DFT results

We ran DFT (r2SCAN) on Ca2RhF8 [C2/m, no. 12] and found that its elastic stiffness constant C46 is 13.1 GPa. We ran r2SCAN+rVV10 on CuMnInSe3 [Cm, no. 8] and found that its elastic stiffness constant C11 is 96.7 GPa, its elastic stiffness constant C12 is 39.5 GPa, its elastic stiffness constant C13 is 45.8 GPa, its elastic stiffness constant C22 is 92.7 GPa, its elastic stiffness constant C23 is 49.4 GPa and its elastic stiffness constant C33 is 85.9 GPa. We ran r2SCAN+U on RbFeP2O7 (rubidium iron pyrophosphate) [P21/c, no. 14] and found that its elastic stiffness constant C46 is 0.4 GPa. We ran DFT (r2SCAN) on Ca2PdPt3Ge4 [P-4m2] and found that its elastic stiffness constant C11 is 158 GPa, its elastic stiffness constant C12 is 71.1 GPa, its elastic stiffness constant C13 is 110 GPa, its elastic stiffness constant C33 is 161 GPa, its elastic stiffness constant C44 is 37.6 GPa and its elastic stiffness constant C66 is 12.6 GPa.